According to DFT (r2SCAN), monoclinic Ba5In3HfTa3O18 (P2_1/m) has a cell volume per atom of 14.2 Å3/atom.

At the r2SCAN+rVV10 level, orthorhombic Sr2ZnP2 (Cmc2_1) shows a total magnetic moment per atom of 0.00 μB/atom.

At the DFT (r2SCAN) level, Sr3PoO6 (P21/c) (element: O) shows a surface oxygen vacancy formation energy of 0.82 eV.

According to DFT (r2SCAN), a (111)-oriented surface of cubic Ni4N (Pm-3m) has a workfunction of 5.20 eV.

At the DFT (r2SCAN) level, rhombohedral LaInO3 (R3c) shows a shear modulus of elasticity of 55 GPa and an E of 145 GPa.

At the DFT (r2SCAN) level, natisite-type Li2TiGeO5 shows an average surface energy of the equilibrium crystal shape of 0.83 J m-2, a fraction of the Wulff shape covered by the predominant {hkl} family of 71 %, a particle flatness (Wulff model) of 2.33, an elongation of the Wulff shape of 1, an equilibrium crystal shape (ECS) sphericity Ψ of 0.80 and a 5 nm particle formation energy of -2.447 eV per atom.

At the r2SCAN+U+rVV10 level, monoclinic La3CuO6 (P2/m) shows a bulk modulus of 134 GPa.

At the DFT (r2SCAN) level, a neutral missing selenium atom in orthorhombic CaLu2HfSe6 (Cmcm) shows a ΔM_tot per vacancy of 0.00 μ_B.

At the DFT (r2SCAN) level, triclinic La2Tm3Ru2 (P-1) shows a cell volume per atom of 26.5 Å3/atom.

According to r2SCAN with independent particles and HSE06's gap, at long wavelengths, triclinic NdTiSbO6 (P-1) (gap: HSE06, wavelength: 589, thickness: 500) has an independent-particle refractive index in the long-wavelength limit of 2.00 and a Δn(ω→0) in the IPA of 0.087.

According to r2SCAN+rVV10, Ag2In2Te3Se (C2) has a bulk modulus of 46 GPa.

At the r2SCAN+U level, a (10-14)-oriented surface of trigonal CaLa3Al6Th2O18 (P321) shows a surface energy γ of 1.39 J m-2.